Calculated properties

La$_{3}$RuSn (Pm-3m, cubic), P = 1 GPa | HSE12s | electronic DOS in a window of about ±0.2 eV centered on the Fermi energy: 0.407 states/eV per atom
BrMgO$_{6}$Tl (P312, trigonal), in the MgTlO$_{6}$I lattice | SCAN | electronic DOS in a window of about ±0.2 eV centered on the Fermi energy: 0.478 states/eV per atom